First-principles data

| Formula | Space group | Theory | Result |
|---|---|---|---|
| C12H22Se2Si2 | P-1 | r2SCAN+rVV10 | ΔHf -0.15 eV atom⁻¹ |
| HfNbCAs | P-3m1 | r2SCAN | ΔHf -0.96 eV atom⁻¹ |
| ZrPt2Zn | Fm-3m | r2SCAN | wavelength of the reflectance dip 530 nm; dip reflectivity R_dip 31 % |
| Ca3Al2N4 | Pnnm | r2SCAN | r2SCAN band gap before spin-orbit correction 2.19 eV |
| Y3PdPt2 | Cmmm | r2SCAN | CIELAB lightness 75; color coordinate a* 2; b* value 15; C* value in CIELAB color space 15 |
| Sr3Cu2Si2 | C2/m | r2SCAN | interband ε2 at 0.5 eV 25; interband ε2 at 0.75 eV 24; interband ε2 at 1 eV 17; interband ε2 at 1.25 eV 15; interband ε2 at 1.5 eV 12; interband ε2 at 2 eV 16 |
| NbReSi | P-62m | r2SCAN | ωp 2.80 eV; RMS Fermi velocity 2.52 ×10⁵ m/s; product of electrical resistivity ρ and carrier mean free path λ 18.5 ×10⁻¹⁶ Ω m²; min. plasma freq. 2.13 eV; highest plasma frequency ωp in any direction 3.79 eV; product of bulk resistivity and mean free path (ρ0λ) along the optimal axis 11.3 ×10⁻¹⁶ Ω m² |
| CsTi5Te8 | C2/m | r2SCAN+rVV10 | B/G 1.58; longitudinal sound velocity vL 3.59 km/s; transverse elastic wave velocity vt 2.10 km/s; average sound speed v_avg 2.33 km/s; Debye temperature θD 230 K; minimum lattice thermal conductivity κ_min 0.48 W/mK |